Simulation summary

Task: estimate the transition-state theory on rev-vdW-DF2 on r²SCAN+rVV10 geometries result for one Ne atom in densified vitreous SiO₂ (remark: not checked against measurements; the glass is a bond-switching model; uncertain by an order of magnitude or more; a real film may be far more permeable).
Answer: log10 of the permeability coefficient in mol/(m·s·Pa) at infinite dilution and 25 °C, median over 5 simulation cells -32.0, log10 of the permeability coefficient in mol/(m·s·Pa) at infinite dilution and 200 °C, median over 5 simulation cells -25.4, log10 of the permeability coefficient in mol/(m·s·Pa) at infinite dilution and 400 °C, median over 5 simulation cells -22.0 and log10 of the permeability coefficient in mol/(m·s·Pa) at infinite dilution and 900 °C, median over 5 simulation cells -18.5